Calculated properties

amorphous SiO2 between TaN(001) electrodes with 4.0 more O per nm², Si atom (bonded to 3 O at 1.63 to 1.65 Å and 1 N at 1.69 Å; bonded to the added N; 2.9 Å into the amorphous SiO2 from the electrode's outer plane) at interstitial N (2.0 Å into the amorphous SiO2 from the electrode's outer plane) in a stack | r²SCAN (remark: one small model of the interface; atoms move off their sites) | ground-state QTAIM charge of Si 3.31 e | increase in electron population on the core-hole atom from states within about 1 eV of the Fermi energy 0.00
clean (0001) surface of β-Si₃N₄, Si atom (bonded to H and 3 C) of intact adsorbed SiHMe3, coverage = 0.67/nm2 | r²SCAN on r²SCAN+rVV10 geometries (remark: the surface is metastable, as it has a lower form; at best metastable, as a reacted form is lower) | ground-state QTAIM charge of Si 2.74 e | Bader atomic charge q(Si) in the core-hole final state, hole charge counted 1.74 e | adsorbate Bader electron gain in the core-hole state (overstates charge transfer) 0.20